Simulation summary

Compound	Space group	Case	Functional	Remark	Highest spin magnetic moment among all atomic sites [Bohr magnetons]	experiment
Rb3CrH6	Fm-3m	(110) surface, 12.3 Å film	DFT (r2SCAN)	-	2.346	-
Mg2NiO3	P-3m1, #164	(11-20)-oriented surface, 6.0 Å film	DFT (r2SCAN)	-	1.636	-
RbK2TiCl6	R-3, #148	-	DFT (LDA)	-	0.767	-
MoSn4S10	C2/m, #12	atomically thin sheet, 2 layers	HISS	-	1.498	-
CuAlBr4	P-42c	Sn substituting for Al, 1 in 4	LAK	-	0.177	-
HfNbTi2O8	Cmmm	(010) surface, 10.0 Å film	hybrid DFT (HSE06)	-	0.678	-
cotunnite hafnium oxide	-	Mn_{Hf} defect, 1 in 8	DFT-PBEsol	doubtful: differences from other cells or methods may come from unequal k-meshes, smearings or other settings	2.568	-
NaTl2CrCl6	P-3m1, #164	(11-20)-oriented surface, 10.3 Å film	DFT-PBEsol	-	2.722	-
Cs3SO4F	P-43m	Se substituting for F, 1 in 4	DFT (LDA)	doubtful: differences from other cells or methods may come from unequal k-meshes, smearings or other settings	0.678	-
nickel germanate (Ni2GeO4)	Fd-3m, #227	-	LDA+U	-	1.751	ordered moment = 2.2 μB (spinel, for Ni, neutron diffraction)
KH2MnPO5	Pmn21, #31	(100)-oriented surface, 8.5 Å film	DFT-PBEsol	not the ground state	3.965	-
AgNiO2	-	(001) film, about 7 Å thick (on the ordered crystal's own axes), with Au for the outermost Ag	HSEsol	-	1.137	-
PH4I	P4/nmm	Mo substituting for P, 1 in 8	rVV10	doubtful: the result may have an error that comes from the set-up or the analysis	0.486	-
MoVSe2Te2	P-6m2	Ga substituting for V, 1 in 4	HSE06+D3(BJ)	-	1.525	-
CsV5Se8	C2/m, #12	-	hybrid DFT (HSE06)	-	2.035	-
tetragonal strontium titanate	I4/mcm, #140	N_{O} defect (6-fold site), 16.7% N	DFT (r2SCAN)	doubtful	0.560	-